Crystal  Symmetry  Case  Theory  Remark  Result
(110) face of bare niobium  -  ordered monolayer of the phosphonic acid C4H11O3P (R-PO(OH)2 → RPO3H* + ½ H2, R = butyl), 3.72 molecules per nm², 2 per cell  BEEF-vdW on rev-vdW-DF2 geometries  not checked against measurements  monolayer formation energy per molecule from the uncoated substrate and the vapor (negative values favorable) -2.90 eV; φ (uncoated substrate) 4.68 eV
cubic TeZn  -  Al(Zn) defect, charge +1, Td symmetry  HSE06 at r2SCAN's lattice  -  Al–Te separation averaged over 4 neighbours of the defect's aluminum atom (64-site supercell, single-k-point sampling) 2.633 Å
bare (001) surface of the monoclinic polymorph of ZrO2  -  ordered monolayer of the sulfonic acid C10H5F17O3S (R-SO3H → RSO3* + H*, R = 1H,1H,2H,2H-perfluorodecyl, H* on a surface anion), 1.86 molecules per nm², 1 per cell  rev-vdW-DF2  includes a rearrangement of the surface  number of gauche defects in the tails 0 per cell; average number of bonds between adsorbate and surface, Nb 2 per molecule; mean bond length between adsorbate O and surface Zr 2.25 Å
amorphous In-Ga-Zn oxide (In:Ga:Zn = 4:2:3)  -  18 O atoms (those within 4 Å of the defect) at an O vacancy with one H 3.5 Å away (charge -1; as H on metal; the missing O was bonded to 3 In and 1 Zn; the metals nearest to the vacant site are In at 1.9 Å, In at 2.2 Å, In at 2.2 Å, In at 2.4 Å and Zn at 2.9 Å)  r2SCAN  not checked against measurements; a learned potential made the glass; it may ionize in a larger cell; metals trap two of the electrons, and in HSE06 such forms are almost never as stable as charge +1; without the cell's charged background, about 0.2 eV higher per unit of positive charge  initial-state ⟨EB(defect) − EB(no defect)⟩ for the O 1s level of the same atoms -0.09 eV
Zr at the Mo(110)/TiN(001) coincidence interface  -  one solute atom per 0.84 nm², matched at 12:10 surface cells, rotated by 26.2°, TiN strained by -1.9% and -4.1%  r2SCAN  not checked against measurements; an idealized interface, with no sites tried inside the TiN; the fracture surfaces are metastable  free-surface segregation energy, solute on the TiN fracture surface, referenced to a substitutional site in bulk molybdenum (negative if bound) 3.04 eV
gaseous AlBr  -  name: aluminium monobromide  binary-encounter-Bethe (BEB) theory on G0W0 levels//ωB97X-D3(BJ)  not checked against measurements  Maxwellian electron-impact ionization rate coefficient at Te = 2 eV 5.1e-16 m³/s; Maxwellian electron-impact ionization rate coefficient at Te = 3 eV 3.5e-15 m³/s; Maxwellian electron-impact ionization rate coefficient at Te = 5 eV 1.9e-14 m³/s; Maxwellian electron-impact ionization rate coefficient at Te = 10 eV 7.8e-14 m³/s
amorphous Si2N2O with 1.7 NH2, 3.4 OH and 3.4 NH per nm²  -  F atom (bonded to W; one of 6 alike) of intact adsorbed WF6, coverage 0.85 per nm²  HSE06 ΔSCF on r2SCAN+rVV10 geometries  not checked against measurements; one small patch, and a learned potential made the glass; the surface is metastable, as it has a lower form; a bond of the surface opens; less sure, as electrons probably drifted into a level that the hole pulls down  F 1s binding energy shift relative to F bonded to W in gas-phase WF6 -3.86 eV
a single Au adatom on Ru(0001) under 1.5% of biaxial compression  -  -  transition-state theory on RPBE with r2SCAN+rVV10's prefactor  not checked against measurements; only a scale, as the barrier is under 3 kT  per-path rate constant for hopping in the lowest-barrier direction at 100 °C 7.4e+10 s⁻¹; per-path rate constant for hopping in the lowest-barrier direction at 250 °C 1.6e+11 s⁻¹; per-path rate constant for hopping in the lowest-barrier direction at 400 °C 2.4e+11 s⁻¹
the reaction MoO2Cl2* → MoO2Cl* + Cl* on Si-terminated tetragonal MoSi2(112) precovered with 8.1 Cl per nm²  -  1.24 nm² cell  rev-vdW-DF2  this method missed its lab check on clean surfaces' barriers; the layer has a lower arrangement that the search missed; the surface itself rearranges; the layer rearranges into a higher form than its reference, and a lower one may exist; may include a further rebuilding of the surface; any barrier to entering the layer is left out; no saddle was found on the path  apparent barrier along the proposed path, referenced to the gas-phase reactant -0.60 eV
InN(0001)-2x2 (N adatoms, otherwise H-covered)  -  reaction CH3* + H* → CH4(g) (recombinative desorption) at an adatom and the nearest rest atom (N-CH3 and In-H), 1.30 nm² cell  rev-vdW-DF2//r2SCAN+rVV10  not checked against measurements  reaction energy to the adsorbed products, before desorption 1.15 eV
zinc interfacial diffusion at the coincidence-lattice interface of Mo(110) against Si3N4(0001) in its β phase  -  matched at 15:2 surface cells, rotated by 19.5°, Si3N4 strained by 3.6% and 1.5%  PBEsol  the same calculation in r2SCAN missed its lab check; an idealized interface  excess energy of Zn on a substitutional site over the most favorable Zn configuration there 0.00 eV; relative energy of the substitutional Zn–vacancy pair on Mo sites, referenced to the most stable Zn state there 1.07 eV; Zn interstitial(cy) energy relative to the Zn ground-state configuration there 0.38 eV
wurtzite GaN  P63mc  O on N's site next to a vacancy of Ga, net spin 1 μB at charge -1 and 0 μB at charge -2  HSE06  -  mass-weighted atomic displacement between the relaxed -1 and -2 charge states 1.70 amu^½ Å; maximum displacement of any atom between the q = -1 and q = -2 geometries 0.10 Å
AlGaSb2  No. 115  Ag(Al) defect, an ordered alloy  r2SCAN+rVV10 with HSE06 band edges  spin-orbit coupling matters here, and is left out; less sure for a partly filled d or f shell; a charge may not be stable  charge-state transition level (−1/−2) referenced to the VBM 0.46 eV; charge-state transition level (−1/−2) under the CBM 0.63 eV
HfO2(-111) (monoclinic, fluorinated, F coverage 18.3 nm⁻²)  -  F atom (bonded to Si, and to Hf of the surface) of intact adsorbed SiF4, coverage 0.76 per nm²  PBEsol ΔSCF on r2SCAN+rVV10 geometries  its lab check passed, but had no case like this; the surface is metastable, as it has a lower form  binding energy Eb of the fluorine 1s level with respect to the vacuum level of the surface without adsorbates (calibrated to one measured line) 694.18 eV
alpha-quartz O2Si  No. 154  Zr(Si)-V(O) associate, net spin 0 μB at charge +2 and 1 μB at charge +1, in a metastable form at charge +2  HSE06  one charge is never the lowest (negative U)  mass-weighted atomic displacement between the relaxed +2 and +1 charge states 8.56 amu^½ Å; maximum displacement of any atom between the q = +2 and q = +1 geometries 1.16 Å
the reaction Al(N(CH3)3)* → Al* + N(CH3)3* on Al-terminated D023-ZrAl3(110)  -  -  RPBE//rev-vdW-DF2  -  activation energy from the adsorbed reactant 0.33 eV
atomic F adsorbed on Al/Ir-terminated IrAl(110) precovered with 15.6 Al per nm²  -  1.02 nm² cell  optB88-vdW//rev-vdW-DF2  the same calculation in rev-vdW-DF2 missed its lab check on clean surfaces; the surface itself rearranges  chemisorption or physisorption energy (negative if bound) -5.60 eV; ΔE_ads relative to the clean surface (positive = weaker adsorption) -1.01 eV
regular As-As bond with added 2 H near the interface of Al2O3 on As-terminated In0.5Ga0.5As(001)  -  1.2 Å into the In0.5Ga0.5As from interface 2, the lower As-terminated (001) face of In0.5Ga0.5As against Al2O3  r2SCAN  one site in one model; this method missed its lab check  d(As-H), q = 0 1.515 Å; harmonic-approximation As-H stretch wavenumber ν̃ at q = 0 2178 cm-1; anharmonic ν̃(As–H) stretch, charge state 0 2107 cm-1; As-D stretch frequency in the harmonic approximation, charge state 0 1551 cm-1; As-D stretch frequency including anharmonicity, defect charge 0 1515 cm-1
amorphous GaZnO_x (Ga/Zn = 2/1)  -  Zn atom (bonded to 4 O; to 5 O without the defect; 2.79 Å from the defect) at an O vacancy (charge +2; the missing O was bonded to 2 Ga and 1 Zn; nearest metals Ga at 2.1 Å, Zn at 2.1 Å, Ga at 2.5 Å, Zn at 2.8 Å and Ga at 3.1 Å)  r2SCAN  not checked against measurements; a learned potential made the glass; includes a lasting rearrangement of the glass; without the cell's charged background, about 0.2 eV higher per unit of positive charge; with the core hole its sign may differ  ΔEB(Zn 1s, initial state) with respect to the pristine-film Zn average 0.08 eV; initial-state contribution to the Zn 1s binding energy shift, referenced to the same atom with no defect present 0.21 eV
Pca2₁ Hf0.75Zr0.25O2 with 3.12% Ba on cation sites, compensated by vacancies on 1.56% of O sites  -  stress-free, one quasi-random Hf23Zr8BaO63 cell, uniform polarization reversal with oxygen crossing the cation planes, through Pbcm  LDA  not checked against measurements  polarization switching barrier 147.2 meV per formula unit; ΔE(reversed − initial), same dopant site occupancy -1.3 meV per formula unit; switched charge density along c divided by two (Ps) 64.0 μC cm⁻²
vacancy-compensated Ce-doped Zn0.67Mg0.33O in the layered hexagonal phase, kept flat, with 4.17% Ce and 4.17% vacancies per cation site  -  stress-free, one quasi-random Zn28Mg16Ce2O48 cell  r2SCAN+rVV10  -  Q_Bader(Zn), mean 1.30 e; Q_Bader(Mg), mean 1.74 e; Q_Bader(Ce), mean 2.29 e; Q_Bader(O), mean -1.43 e
Cu  No. 225  pair of substitutional Zn and F atoms on the Cu sublattice, 108-site supercell, 2.64 Å apart, on lattice sites 2.53 Å apart, sharing 2 host neighbours  r2SCAN  -  nearest F–Cu separation 2.22 Å; off-centre shift of fluorine relative to its lattice site 0.42 Å
gaseous TaCl5(NCMe)  -  name: (acetonitrile)pentachlorotantalum  r2SCAN-D4//ωB97X-D3(BJ)  not checked against measurements; the ion may have a lower form  adiabatic electron affinity Eea 1.98 eV
a single Co adatom on Mo(110) with Mn in a quarter of its top layer  -  -  transition-state theory on RPBE with PBEsol's prefactor  not checked against measurements; the added element's arrangement is assumed  per-path rate constant for hopping in the lowest-barrier direction at 25 °C 26000 s⁻¹; per-path rate constant for hopping in the lowest-barrier direction at 100 °C 1e+06 s⁻¹; per-path rate constant for hopping in the lowest-barrier direction at 250 °C 7.1e+07 s⁻¹; per-path rate constant for hopping in the lowest-barrier direction at 400 °C 7.3e+08 s⁻¹